DFT results

crystal  symmetry  system  functional  remark  result
orthorhombic Cu₂ZnSiS₂Se₂  Fmm2  -3% equibiaxial strain in (001)  DFT-HSE06  -  calculated VBM–CBM gap 2.11 eV
rhombohedral CaPdAuGa  R3m  -  DFT-PBEsol  doubtful: two programs disagree under PBEsol  density of electronic states g(E) within roughly 0.2 eV on either side of the Fermi level 0.445 states/eV per atom; average electron speed at the Fermi level 7.462 10⁵ m/s; orientationally averaged unscreened plasma frequency 6.378 eV; unscreened plasma energy in the basal plane 7.251 eV; Drude plasma energy ħω_p along the c axis 4.109 eV; direction-averaged ρλ 10.58 10⁻¹⁶ Ω m²